First-principles data

Formula	Symmetry	System	Method	Remark	Result
Ni2Al3	P-3m1	La migration by the vacancy mechanism, on Ni's site, paired with a vacancy of Ni, rich limits set by the pure elements or spontaneous vacancies, ignoring other compounds	optB86b-vdW on r²SCAN geometries	the same calculation in r2SCAN missed its lab check; an upper bound; diffusion in real samples may be far faster	activation energy of diffusion with equilibrium vacancies, Ni-rich 3.83 eV; activation energy of diffusion with equilibrium vacancies, Al-rich 2.29 eV
NH₃(ads) → NH₂(ads) + H(ads) on Rh(211) at a NH precoverage of 9.4 nm⁻²	-	surface cell area 1.07 nm²	harmonic transition-state theory on RPBE//rev-vdW-DF2	-	log10 of the forward rate constant in s⁻¹ at 200 °C -2.1; log10 of the forward rate constant in s⁻¹ at 300 °C 0.3; log10 of the forward rate constant in s⁻¹ at 400 °C 1.9; log10 of the reverse rate coefficient in s⁻¹ per surface site at 300 °C, for unit coverages of the reacting species 5.6; log10 γ (reaction probability per gas-phase collision with the surface, no blocking by the layer, 300 °C) -13.6
cubic OsAl	Pm3̄m	zinc substituting for aluminum	r²SCAN	-	partial charge on zinc from Bader analysis 0.43 e; local magnetic moment on Zn 0 μB; relaxation volume 0.0 Å³; d_min(Zn-Os) 2.59 Å; d_min(Zn-Al) 3.00 Å
monoclinic ZrO₂	P2₁/c	titanium substituting for zirconium, charge -1, spin 1/2, about C1 symmetry, nucleus: O with 1 Ti at 2.03 Å and 2 Zr at 2.04 to 2.11 Å, 2.03 Å from the atom with the most spin	r²SCAN on HSE06 geometries	in a test radical the isotropic part was over 25% off the all-electron value	a_iso(¹⁷O) 2.65 MHz; A_dip(¹⁷O) (A∥ = A_iso + 2A_dip) -1.63 MHz
Pca21 La:HfO₂ (12.5% La on the cation sublattice, 3.12% compensating V_O on the O sublattice, dopants filling adjacent (001) cation planes in sequence)	-	unstressed, Hf₂₈La₄O₆₂ simulation cell, uniform polarization switching through a tetragonal intermediate structure	r²SCAN	the same calculation in r2SCAN+rVV10 missed its lab check; the polar phase is strongly distorted; the tetragonal structure is no minimum here, so the path may pass by others; real films switch at far lower fields	Ec,int from the path's maximum slope, forward direction 23.3 MV/cm; homogeneous-switching coercive field from the path's steepest slope, backward 6.5 MV/cm
reaction Ru(C2H5)Cp(CO)2* → Ru(C2H5)Cp(CO)* + CO* on Ru(10-15) precovered with 4.1 C2H5 per nm²	-	surface cell area 1.69 nm²	r²SCAN+rVV10//rev-vdW-DF2	the same calculation in rev-vdW-DF2 missed its lab check on clean surfaces' barriers	barrier height from the adsorbed reactant to the transition state 0.22 eV
orthorhombic TiSi	Pnma	zinc diffusion via vacancies, on the Si site, paired with a V_Si, axes b < c < a	r²SCAN	not checked against measurements; activation energies built on it missed their lab check	migration energy along [100] 3.01 eV; upper limit on the migration energy for diffusion in all three dimensions 3.10 eV; highest saddle-point energy for solute jumps, relative to the most stable solute–vacancy pair 2.89 eV
cubic Zn₄SeS₃	P4̄3m	scandium substituting for zinc, ordered alloy, at the chemical-potential limit that minimizes the defect formation energy, μ_Sc = -2.56 eV and μ_Zn = 0 eV referenced to the elements	r²SCAN with HSE06 band edges	not checked against measurements	formation energy (charge +1, Fermi level at VBM) -0.79 eV; formation energy (charge -1, Fermi level at VBM) 4.98 eV; defect formation enthalpy with the Fermi energy at midgap 0.72 eV
nitrogen at the [11̄0] tilt Σ3 (112) symmetric coincidence-site-lattice grain boundary in BCC Ta	-	one solute per 0.80 nm² of boundary area	GGA-PBEsol	the same calculation in r2SCAN missed its lab check	solute trapping energy at the most stable trap site relative to an interstitial site in bulk Ta, negative if trapped -0.42 eV
cubic Y₂O₃	Ia3̄	oxygen-oxygen pair (Oᵢ–Oᵢ), charge +1, spin 1/2, about C1 symmetry, nucleus: O with 1 O at 1.32 Å and 2 Y at 2.30 to 2.32 Å, part of the defect and with the most spin	r²SCAN on HSE06 geometries	in a test radical the isotropic part was over 25% off the all-electron value	a_iso(¹⁷O) -70.5 MHz; A_dip(¹⁷O) (A∥ = A_iso + 2A_dip) -88.6 MHz
initially bare CoSi2(111), ending in a Si-Co-Si trilayer, after adsorbing 8.2 S per nm²	-	removal of one surface atom as SiS(g), 1.10 nm² cell	rev-vdW-DF2//r²SCAN+rVV10	not checked against measurements; a rebuilt layer, which a real surface needn't reach; an upper bound	ΔE_removal at the most favorable site found, with any ligands drawn from the surface 3.39 eV
amorphous In-Ga-Zn oxide (In:Ga:Zn = 3:1:2)	-	O atom (bonded to 3 In and 1 Zn; 3.63 Å from the defect) at interstitial H (charge +1; as a hydroxyl; nearest metals Zn at 2.5 Å, In at 2.5 Å, In at 2.8 Å, In at 2.9 Å and Ga at 2.9 Å)	r²SCAN	such values missed their lab check; a learned potential made the glass	¹⁷O NMR quadrupolar coupling parameter C_Q -1.49 MHz; quadrupole asymmetry parameter η 0.85
[Hf(C₇H₄O₃)(OH)₂(H₂O)₃] (solvent: water)	-	capped trigonal prismatic, singlet, ligand bound by 1 carboxyl O and 1 phenolic O; ligand, in any protonation state: salicylate	ωB97M-V/SMD//B3LYP-D4 with 12 explicit outer waters	-	total IAO charge on the outer water molecules 0.12 e
θ-TaN(0001), with a full layer of NH in the places of the next N	-	reaction N-Ta(NtBu)(NEt2)2* + H → N-Ta(NtBu)(NEt2)* + HNEt2 (ligand's removal by a hydrogen atom; following N-H* + Ta(NtBu)(NEt2)3 → N-Ta(NtBu)(NEt2)2* + HNEt2; the grafted Ta is bonded to one N of the surface), 0.89 nm² surface cell	r²SCAN+rVV10	-	Bader net atomic charge on the reacting Ta atom, transition state 2.43 e; Bader net atomic charge on the reacting N atom, transition state -1.07 e; Bader net atomic charge on the reacting H atom, transition state -0.07 e
shorted FeCAP made of (001)-oriented Pca21 Hf₀.₅Zr₀.₅O₂ and (111)-oriented, tantalum-terminated TaC electrodes	-	8 cation planes thick, ordered alloy, rock-salt TaC strained to fit the film, abrupt single-domain model, polarization counted from cubic fluorite, polarized from bottom to top, with one O moved from the film's outermost layer into the electrode at the bottom interface, one per 79 Å², neutral cell	spin-polarized r²SCAN+rVV10 on geometries relaxed without spin	the same calculation in r2SCAN+rVV10 missed its lab check	energy to transfer that O atom into the electrode 7.14 eV
P21/c Hf₀.₅Zr₀.₅O₂ with 3.12% of the cations replaced by Sr and 3.12% by W	-	σ = 0, single SQS configuration, Hf₁₅Zr₁₅SrWO₆₄	r²SCAN+rVV10	-	mean BEC of Sr 2.61 e; mean BEC of Hf 5.21 e; mean BEC of Zr 5.27 e; mean BEC of W 6.78 e; mean BEC of O -2.60 e
splitting of SiF(CH₃)₃* into co-products SiF(CH₃)₂* and CH₃* on the (111) face of platinum	-	-	harmonic transition-state theory on RPBE//rev-vdW-DF2	-	log10 of the reverse rate coefficient in s⁻¹ per surface site at 300 °C, for unit coverages of the reacting species -5.9; log10 of the reactive sticking coefficient at 300 °C -19.5
gaseous CuI	-	10 Pa diluted in 100 Pa N₂	unimolecular rate theory on CCSD(T)//PBE0-D3(BJ)	the same calculation in ωB97M-V missed its lab check on main-group rates; the vapour is mostly oligomers, which may decompose faster; faster routes may be missing; the program warned about an electronic state	log10(k_max / s⁻¹) for total one-step unimolecular decomposition via monomers at 100 °C, with k_max an upper bound -46.4; log10(k_max / s⁻¹) for total one-step unimolecular decomposition via monomers at 200 °C, with k_max an upper bound -33.5; log10(k_max / s⁻¹) for total one-step unimolecular decomposition via monomers at 300 °C, with k_max an upper bound -25.1; log10(k_max / s⁻¹) for total one-step unimolecular decomposition via monomers at 400 °C, with k_max an upper bound -19.2
orthorhombic RhSi	Pnma	interstitial carbon diffusion	r²SCAN+rVV10 on rescaled r²SCAN geometries	not checked against measurements	migration energy Em along [100] excluding zero-point energy 1.24 eV; energy barrier for [100] diffusion with zero-point vibrational energy from r2SCAN 1.20 eV
cubic AlSb	F4̄3m	oxygen interstitial defect, charge q = 0, n_def = 1×10²⁰ cm⁻³	r²SCAN + T-matrix and Boltzmann transport	this method missed its lab check; rough, as an atom is too loosely held to be harmonic	lattice thermal conductivity at room temperature with defect scattering from force-constant changes only (defect mass neglected) 28.5 W/mK
orthorhombic HfO₂	Pca2₁	yttrium-zirconium pair (Y_{Hf}–Zr_{Hf}), net charge +1, spin quantum number 1, approx. C1 local symmetry	HSE	the electron may be partly the host's own	total hafnium spin population -0.08 electrons; total oxygen spin population 2.07 electrons; total yttrium spin population 0.00 electrons; total zirconium spin population 0.00 electrons
the aqueous equilibrium [Hg(C2H7NO)(H2O)3]²⁺ ⇌ [Hg(C2H7NO)(OH)]⁺ + 2 H2O + H⁺	-	ligand, in any protonation state: ethanolamine	ωB97M-V/SMD//B3LYP-D4 with no outer waters and a literature proton hydration energy	this method missed its lab check; the method's mean absolute error on like measurements is 4.1 log units	acidity constant pK_a at 25 °C -4.8; standard reaction Gibbs energy at 25 °C -27.5 kJ mol⁻¹
a Ga dangling bond (backed by three As) near the interface of HfO2 on GaAs(110)	-	1.0 Å into the GaAs from interface 2, the lower (110) face of GaAs against HfO2, total charge 0, reaction: Ga• + H2O → Ga-OH + H	LC-ωPBE	one path at one site in one model; the dangling bond's spin starts on another atom; the released atom ends up bonded, not free; not checked against measurements	energy of the transition state with respect to the neutral dangling bond plus free H₂O 0.67 eV; energy of the reaction-path end point relative to the neutral dangling bond and H₂O at infinite separation -0.61 eV
substitutional N on an O site near the amorphous SiO₂/amorphous InGaZnO₄ interface	-	a-InGaZnO₄ side of interface 2, d = 1.1 Å	r²SCAN	one site in one model; shallow levels aren't counted; a charge that is stable in HSE06 wasn't tried in r2SCAN	thermodynamically stable charge state with EF at the valence band maximum of amorphous InGaZnO₄ 0.00 e; thermodynamically stable charge state for EF at the a-InGaZnO₄ CBM -1 e